Calculated properties

compound  space group  system  theory  remark  result
adsorbate-free Si(111) (2×2) surface with adatoms and rest atoms  -  surface Si atom (bonded to 4 Si; 1.9 Å below the adsorbate-free surface's top heavy atom; one of 2 alike) beside reacted AlMe3 (split into C2H6Al (on Si) and CH3 (on Si)), at a coverage of 0.65/nm²  r2SCAN ΔSCF on r2SCAN+rVV10 geometries  its lab check passed, but had no case like this; the real surface's full reconstruction is left out; other products may be lower  core-level Si 2p3/2 binding energy (from the vacuum level of the adsorbate-free surface, calibrated to one measured line) 104.05 eV; core-level Si 2p3/2 binding-energy shift (relative to the substrate's own line) -0.03 eV; initial-state part of the Si 2p3/2 shift (relative to the substrate's own line) -0.06 eV; final-state (screening) part of the Si 2p3/2 shift (relative to the substrate's own line) 0.03 eV
4H-SiC  P63mc  vanadium (V, which isn't a vacancy) on Si's site next to a vacancy of C, in its lowest form at each charge  hybrid DFT (HSE06)  the spin is unsure; not checked against measurements  lowest principal value of the elastic dipole (positive if it expands the crystal) (charge 0) -9.5 eV; middle principal value of the elastic dipole (positive if it expands the crystal) (charge 0) -2.6 eV; highest principal value of the elastic dipole (positive if it expands the crystal) (charge 0) 8.6 eV
ZnF₂(110) slab  -  reaction Zn(CH3COO)2* → Zn vacancy + Zn(CH3COO)2(g) at a top Zn atom (originally bonded to 5 F), 1.65 nm² supercell  r2SCAN+rVV10  not checked against measurements; a state may be metastable  desorption energy of the etch product 4.50 eV
trisilylamine adsorbed on α-cristobalite SiO2(101) with 4.9 Si-CH3 per nm²  -  non-dissociative adsorption, θ = 0.61 nm⁻²  ωB97M-V//r2SCAN+rVV10  not checked against measurements  adsorption energy (negative if bound) -0.42 eV
GaN  -  nitrogen-site vacancy paired with a boron substitutional on gallium, charge +3, Cs symmetry, atom: the defect's B, with 3 N as neighbours  DFT (r2SCAN)  -  on-site force constant (stiffest axis, with all other atoms held) 27.4 eV/Å²; on-site force constant (middle axis, with all other atoms held) 26.0 eV/Å²; on-site force constant (softest axis, with all other atoms held) 18.0 eV/Å²
monoclinic HfO₂  -  scandium substitutional on hafnium paired with a nitrogen substitutional on oxygen, charge -1, spin 1/2, on the O site with 4 Hf at a mean 2.20 Å, about C1 symmetry, nucleus: O with 3 Hf at 2.11 to 2.23 Å and 1 Sc at 2.22 Å, 2.75 Å from the atom with the most spin  r2SCAN on HSE06 geometries  this charge is never the stable one  quadrupole coupling eQVzz/h of ¹⁷O -0.73 MHz; net spin on the atom (in its Voronoi cell) 0.029 electrons
HF attack on a TiF₃-OTi(OH)₃ cluster representing TiO₂ with Ti–O bond rupture in aqueous medium  -  with 3 extra explicit water molecules and 1 M etchant, route where the new group first attaches to the metal  LC-ωPBE-D3(BJ)/SMD//B3LYP-D4  this method missed its lab check; the metal has fewer neighbors than in many solids, so may react far more easily than its film; the metal may hold too few waters; ωB97M-V's barriers on metals are below measured ones; forms with a further bridge, which can be much lower, were left out  Gibbs energy barrier at 25 °C (largest rise from the reactants or any minimum reached first) 50.3 kJ/mol; log10 of the Eyring rate per bond in s⁻¹ (25 °C, 1 mol/L of etchant) 4.0
Ge  -  manganese at an interstitial site, at the measured lattice, charge +1, spin 2, about C3v symmetry, nucleus: Ge with 4 Ge at 2.43 to 2.53 Å and 1 Mn at 2.88 Å, 2.88 Å from the atom with the most spin, mean of 3 alike  hybrid DFT (HSE06)  the isotropic part lacks core polarization  principal ⁷³Ge hyperfine value (smallest in size) -0.73 MHz; principal ⁷³Ge hyperfine value (middle in size) -1.69 MHz; principal ⁷³Ge hyperfine value (largest in size) -1.71 MHz
monoclinic ZrO₂  -  yttrium substitutional on zirconium paired with a fluorine substitutional on oxygen, lowest-energy configuration for each charge state  hybrid DFT (HSE06)  not checked against measurements  relaxation volume (charge 0) 6.3 Å³; slope of the formation energy with tensile biaxial strain in the (001) plane (charge 0) -96 meV/%; slope of the formation energy with tensile strain under uniaxial stress along [100] (charge 0) -41 meV/%
CuAu-ordered GaAlAs2  P-4m2  interstitial Pd, an ordered alloy  r2SCAN with HSE06 band edges  a lower state may be missing; less sure for a partly filled d or f shell  transition level above valence band (+1/0) 0.17 eV; transition level below conduction band (+1/0) 1.68 eV
Ru  P63/mmc  ordered alloy with Ag on 1 of 16 Ru sites, neutral Ru15Ag cell of symmetry P-6m2  RPBE  -  mean lattice constant a (of the host's cell) 2.746 Å; mean lattice constant c (of the host's cell) 4.344 Å
the reaction Ir(cod)(Cp)* + O* → Ir(cod)* + cyclo[CH(O)CHCHCHCH]* on Ir(100)  -  cod: 1,5-cyclooctadiene  r2SCAN+rVV10//rev-vdW-DF2  this method puts whole depositions too far uphill  reaction energy (each species adsorbed separately) -3.45 eV
the gas-phase oxidative addition CoCl2 + CH4 → CoH(CH3)Cl2  -  -  transition-state theory with Eckart tunneling on CCSD(T)//ωB97X-D3(BJ)  the same calculation in ωB97M-V missed its lab check on rates; a large T1 diagnostic; needs a change of spin, so may be far slower; may be far slower at low pressure; its basis overbinds saddles with such heavy atoms, so the barrier is probably too low  log10 of the rate constant in cm³ molecule⁻¹ s⁻¹ (100 °C, doublet path, high-pressure limit) -36.6; log10 of the rate constant in cm³ molecule⁻¹ s⁻¹ (200 °C, doublet path, high-pressure limit) -31.4; log10 of the rate constant in cm³ molecule⁻¹ s⁻¹ (300 °C, doublet path, high-pressure limit) -27.9; log10 of the rate constant in cm³ molecule⁻¹ s⁻¹ (400 °C, doublet path, high-pressure limit) -25.4
amorphous In-Zn oxide (In:Zn = 1:5)  -  O atom (bonded to 4 Zn at 1.92 to 2.02 Å), defect-free, quenched sample 5  HSE06 on r2SCAN geometries  such values missed their lab check; a learned potential made the glass  quadrupole coupling C_Q of ¹⁷O 1.57 MHz
non-crystalline Ga-Zn oxide of metal composition Ga:Zn = 1:1  -  Ga atom (bonded to 5 O at 1.85 to 2.05 Å), defect-free, melt-quenched sample 8  DFT (r2SCAN)  such values missed their lab check; a learned potential made the glass  quadrupole coupling C_Q of ⁷¹Ga 9.5 MHz; field-gradient asymmetry η 0.10
Si₂H₆(ads) on I-precovered Mo(321) with an I areal density of 5.4 × 10^14 cm⁻²  -  supercell area of 1.11 nm²  rev-vdW-DF2  this method missed its lab check on clean surfaces; the layer rearranges into a higher form than its reference, and a lower one may exist; an adsorbed state may be short-lived; it may split as it lands  adsorption energy (negative if bound) -1.08 eV; change in adsorption energy from the clean surface (positive if weaker) 1.68 eV